{"compound": "Co5CuLi4O12", "space_group": "C2/m, monoclinic", "method": "r²SCAN+U", "energy of formation [eV per atom]": -1.39}
{"compound": "Fe2CeGeO6", "space_group": "C2/m, monoclinic", "method": "r²SCAN+U", "energy of formation [eV per atom]": -2.12}
{"compound": "C16H8S3", "space_group": "Pmn21, orthorhombic", "method": "r²SCAN+rVV10", "energy of formation [eV per atom]": 0.07}
{"compound": "Ga2ZnPt2NiZr3", "space_group": "Amm2, orthorhombic", "method": "r²SCAN", "energy of formation [eV per atom]": -0.89}
{"compound": "Co4GdB", "space_group": "P6/mmm, hexagonal", "method": "r²SCAN", "energy of formation [eV per atom]": -0.20}
{"compound": "Cs7O2Br3", "space_group": "I4/mmm, tetragonal", "method": "r²SCAN+rVV10", "energy of formation [eV per atom]": -1.60}
{"compound": "Ti3CrSe6", "space_group": "R-3, rhombohedral", "method": "r²SCAN", "energy of formation [eV per atom]": -1.23}
{"compound": "Y4AsSe3", "space_group": "Pm-3m, cubic", "method": "r²SCAN", "energy of formation [eV per atom]": -2.00}
{"compound": "Mg4GaSn3", "space_group": "Pmm2", "method": "r²SCAN", "energy of formation [eV per atom]": -0.07}
{"compound": "PuCdPb2O6", "space_group": "C2/m, monoclinic", "method": "r²SCAN", "energy of formation [eV per atom]": -1.85}
{"compound": "ZnTi6Sb", "space_group": "P-6m2, hexagonal", "method": "r²SCAN", "energy of formation [eV per atom]": -0.26}
{"compound": "Rh5Mg2P3", "space_group": "Cmc21, orthorhombic", "method": "r²SCAN", "energy of formation [eV per atom]": -0.75}